Calculated properties

Formula; Symmetry; Case; Method; Calculated band gap Eg [eV]; experiment
tetragonal CaTiO3; I4/mcm; uniaxially strained by +0.75% along [110]; HSE06; 3.81; unstrained CaTiO3 (perovskite): band gap = 3.5 eV (approximate value)